Simulation summary

compound  space group  theory  calculated least direct gap [eV]
CaB2O4  I-4, tetragonal  DFT-HSE06  8.74
BaMn2Bi2  I4/mmm, tetragonal  DFT-HSE06  0.96